DFT results

WC predicts that CCrNTi (space group R3m, rhombohedral) (biaxially strained by -2% in the (0001) plane) (remark: not the ground state) has a DOS within ~0.2 eV of E_F of 0.710 states/eV per atom, a ⟨v_F⟩ of 2.153 10⁵ m/s, a spin polarization near the Fermi level of 41.37 % and a max. atomic spin moment m_s of 0.879 Bohr magnetons.
PBEsol predicts that ZrMoO₆ (zirconium molybdenum oxide) (space group Pmm2, orthorhombic) (under biaxial strain of -3% in the (100) plane, other dimensions fixed) has a DOS within ~0.2 eV of E_F of 0.927 states/eV per atom, an E_strain of 24.45 meV per atom and a half-trace of the in-plane stress tensor (compression negative) of -8.479 GPa.
LDA (VWN) predicts that Hf5C2N3 (space group C2/m) has a DOS within ~0.2 eV of E_F of 0.234 states/eV per atom.
LDA (VWN) gives Ti6GaSb (space group P-6m2) (at 7.5 GPa) a DOS within ~0.2 eV of E_F of 0.986 states/eV per atom.
PBE gives SRO (SrRuO₃) (space group I4/mcm, tetragonal) a DOS within ~0.2 eV of E_F of 0.495 states/eV per atom, a spin polarization near the Fermi level of -19.83 % and a max. atomic spin moment m_s of 0.862 Bohr magnetons. Experiment gives SrRuO3 (perovskite, Pnma) an ordered moment of 1.4 μB (for Ru, neutron diffraction).
WC predicts that Hf2ZrCAs (space group R3m) has a DOS within ~0.2 eV of E_F of 0.594 states/eV per atom.
PBEsol gives Sn2PbSi5 (space group Cmm2) (-1% biaxial strain in the (001) plane) a DOS within ~0.2 eV of E_F of 0.104 states/eV per atom, an E_strain of 1.697 meV per atom and a half-trace of the in-plane stress tensor (compression negative) of -1.026 GPa.
PBE gives CoNiS₄Si (space group Cm, monoclinic) a DOS within ~0.2 eV of E_F of 0.455 states/eV per atom.
r²SCAN+rVV10+SOC gives PPbSbZn (space group I2₁2₁2₁, orthorhombic) (remark: doubtful) a DOS within ~0.2 eV of E_F of 0.085 states/eV per atom.
PW91 gives Pb2CdSeTe2 (space group I4mm) (remark: doubtful) a DOS within ~0.2 eV of E_F of 0.060 states/eV per atom.
WC gives the Ga-Al-Bi compound GaAlBi₂ (space group P3m1, trigonal) (biaxially strained by +1% in the (0001) plane) (remark: doubtful) a DOS within ~0.2 eV of E_F of 0.044 states/eV per atom.
PBE predicts that CGe₇ (space group Amm2, orthorhombic) has a DOS within ~0.2 eV of E_F of 0.144 states/eV per atom.
r²SCAN+rVV10 predicts that GaInNSb (space group Pmm2, orthorhombic) has a DOS within ~0.2 eV of E_F of 0.276 states/eV per atom and a ⟨v_F⟩ of 7.751 10⁵ m/s.
PBEsol gives CN₂Ta₆ (space group P312, trigonal) (uniaxially strained by +2.4% along [0001]) a DOS within ~0.2 eV of E_F of 0.297 states/eV per atom.
PBE predicts that MgIn2As2 (space group R-3m) has a DOS within ~0.2 eV of E_F of 0.111 states/eV per atom, a polycrystalline shear modulus in the Voigt-Reuss-Hill approximation of 23.41 GPa, an aggregate Young's modulus Y (VRH) of 60.14 GPa, an elastic constant C11 of 81.22 GPa, an elastic constant C12 of 28.16 GPa and an elastic constant C13 of 26.42 GPa.
PBEsol predicts that CaF2-type platinum dialuminide has a DOS within ~0.2 eV of E_F of 0.393 states/eV per atom and a ⟨v_F⟩ of 9.927 10⁵ m/s.
revPBE predicts that ScNbSe3 (space group R-3) (remark: doubtful) has a DOS within ~0.2 eV of E_F of 0.566 states/eV per atom.
r2SCAN gives MnNi2 (space group P-3m1) a DOS within ~0.2 eV of E_F of 1.654 states/eV per atom and a ⟨v_F⟩ of 2.623 10⁵ m/s.
PBE gives Ni₂AgGe (nickel silver germanide) (space group Fm3̄m, cubic) (constrained to the Ni₂ZnGe lattice) a DOS within ~0.2 eV of E_F of 0.504 states/eV per atom, a ⟨v_F⟩ of 6.391 10⁵ m/s and a max. atomic spin moment m_s of 0.000 Bohr magnetons.
PBEsol predicts that CeSb (space group Fm-3m) (-2% biaxial strain in the (001) plane) (remark: doubtful) has a DOS within ~0.2 eV of E_F of 3.029 states/eV per atom and a spin polarization near the Fermi level of 80.54 %.
PBEsol gives the Ag-Pd-Ni-Sn compound Ag₄PdNiSn₂ (space group Pm, monoclinic) (biaxially strained by +3% in the (001) plane) a DOS within ~0.2 eV of E_F of 0.460 states/eV per atom, an E_strain of 11.33 meV per atom and a half-trace of the in-plane stress tensor (compression negative) of 3.714 GPa.
PBE gives ZrVN2 (space group P4/mmm) (+0.75% uniaxial strain along [110]) a DOS within ~0.2 eV of E_F of 0.724 states/eV per atom, a ⟨v_F⟩ of 3.946 10⁵ m/s, a spin polarization near the Fermi level of 42.15 % and a max. atomic spin moment m_s of 1.025 Bohr magnetons.
PBE gives the Hf-Rh compound HfRh₃ (space group Pm3̄m, cubic) a DOS within ~0.2 eV of E_F of 0.853 states/eV per atom and a ⟨v_F⟩ of 4.417 10⁵ m/s.
PBE gives C₂Ge₂Si₃Zr (space group Cmm2, orthorhombic) a DOS within ~0.2 eV of E_F of 0.247 states/eV per atom.